Calculated properties

compound  symmetry  functional  lattice constant a [Å]  b lattice parameter [Å]  lattice parameter c [Å]
ScIn<sub>2</sub>Ga<sub>2</sub>N<sub>5</sub>  Cm, monoclinic  r2SCAN meta-GGA  11.11  3.363  8.300